With DFT-PBEsol, we obtain for the YbSc₄O₆(025) surface [Cmcm, orthorhombic] a surface energy per unit area of 1.2 J/m². Calculations on the (01-12) surface of ScGa3Al2 [P-3m1] with DFT-r2SCAN yield a surface energy per unit area of 1.0 J/m². Calculations on the ordered In₀.₂₅Al₀.₇₅P(210) surface [P4̄3m, cubic] with DFT-r2SCAN yield a surface energy per unit area of 1.2 J/m². Calculations on the Rb₃Sc₈S₁₂(001) surface [C2/m, monoclinic] with r²SCAN+rVV10 yield a surface energy per unit area of 0.5 J/m². With DFT-r2SCAN, we obtain for the Sr₂La₃In₂TaO₁₂(114) surface [P2₁/c, monoclinic] a surface energy per unit area of 1.1 J/m². With r²SCAN+rVV10, we obtain for the LuScSb₂(101̄4) surface [R3̄m, rhombohedral] a surface energy per unit area of 0.8 J/m². Calculations on the GeAs₂Se₄(0001) surface [R3̄m, rhombohedral] with r²SCAN+rVV10 yield a surface energy per unit area of 0.2 J/m². Calculations on the CsK₂Ag₂H₄I₄F₅(101) surface [P4̄2m, tetragonal] with DFT-r2SCAN yield a surface energy per unit area of 0.1 J/m².